First-principles data

Rb2Si2Se5 in C2/c, -2.4% biaxial strain in the (001) plane by DFT (r2SCAN) → lattice constant a 15.79 Å, lattice constant b 15.68 Å, lattice constant c 9.580 Å, density 3.596 g/cm³, mean distance to the nearest neighbour 2.494 Å, shortest distance from Si to its first shell of neighbours 2.174 Å